DD-PBE0 on HSE06 geometries run on GaN, Ca(Ga)–V(N) pair, charge +1, spin 1/2, about Cs symmetry, nucleus: Ga with 3 N at 1.88 to 1.89 Å, 3.61 Å from the atom with the most spin (remark: rough, as it's sensitive to the k-mesh; the isotropic part lacks core polarization) finished: isotropic ⁶⁹Ga hyperfine coupling a = -11.5 MHz, axial ⁶⁹Ga hyperfine coupling b (A∥ = a + 2b) = 21.5 MHz
r2SCAN on HSE06 geometries run on β-Ga2O3 [C2/m], Zn on Ga's site next to Zn on Ga's site, charge -1, spin 1/2, on the Ga site with 4 O at a mean 1.84 Å and the Ga site with 4 O at a mean 1.84 Å, about Cs symmetry, nucleus: Ga with 4 O at 1.83 to 1.87 Å, 3.55 Å from the atom with the most spin, mean of 2 alike (remark: the isotropic part lacks core polarization; in a test radical the isotropic part was over 25% off the all-electron value) finished: isotropic ⁶⁹Ga hyperfine coupling a = -5.07 MHz, axial ⁶⁹Ga hyperfine coupling b (A∥ = a + 2b) = 0.50 MHz